DFT results

formula, symmetry, functional, lowest zone-centre optic mode frequency (negative when imaginary) [cm-1]
Pb2MgS3, Amm2, SevenNet-0 (machine-learned potential), 14.07